First-principles data

compound; case; theory; result
(101)-oriented alpha-cristobalite SiO2 with a silanol number of 4.9 OH/nm2 (all single silanols); "reaction O-GaMe2* + Me2NNH2 → O-GaMe(NHNMe2)* + CH4 (co-reactant's ligand exchange; following O-H* + GaMe3 → O-GaMe2* + CH4; the grafted Ga is bonded to one O and one OH of the surface), cell area 1.63 nm²"; r2SCAN+rVV10; "highest occupied level of the slab (before the step, relative to vacuum) -6.75 eV; lowest unoccupied level of the slab (before the step, relative to vacuum) -1.49 eV; change in the cell's outward dipole (at the transition state, from the surface before the step) 0.86 e Å"
β-Si3N4(0001) with 6.0 NH2 and 6.0 NH per nm²; "reaction N-Ti(NH2)2(NMe2)* + NH3 → N-Ti(NH2)3* + HNMe2 (co-reactant's ligand exchange; following N-H* + Ti(NMe2)4 → N-Ti(NMe2)3* + HNMe2 and then N-Ti(NMe2)3* + NH3 → N-Ti(NH2)(NMe2)2* + HNMe2 and then N-Ti(NH2)(NMe2)2* + NH3 → N-Ti(NH2)2(NMe2)* + HNMe2; the grafted Ti is bonded to one NH of the surface), 1.50 nm² cell"; r2SCAN+rVV10; "highest occupied level of the slab (after the step, with any gaseous product gone, relative to vacuum) -4.31 eV; lowest unoccupied level of the slab (after the step, with any gaseous product gone, relative to vacuum) -1.35 eV; change in the cell's outward dipole (after the step, with any gaseous product gone, from the surface before the step) 0.10 e Å"
hydroxylated α-Al2O3(0001), with 15.3 bridging OH per nm²; reaction O-H* + Ge(OMe)4 → O-Ge(OMe)3* + MeOH (first ligand exchange), cell area 1.37 nm²; r2SCAN+rVV10; "highest occupied level of the slab (before the step, relative to vacuum) -5.57 eV; lowest unoccupied level of the slab (before the step, relative to vacuum) -0.60 eV; highest occupied level of the slab (after the step, with any gaseous product gone, relative to vacuum) -5.39 eV; lowest unoccupied level of the slab (after the step, with any gaseous product gone, relative to vacuum) -0.65 eV"